Crystal  Space group  System  Functional  Result
Mo4Nb3  C2/m  -  PBE  length of lattice vector a 10.23 Å; length of lattice vector b 3.209 Å; lattice constant c 7.181 Å; ρ_calc 9.420 g cm⁻³; average nearest-neighbor distance ⟨dNN⟩ 2.758 Å; β (conventional cell) 97.87 deg
delta-WN  P-6m2  neutral C interstitial, 36-atom cell, W-rich  r2SCAN  E_f 2.63 eV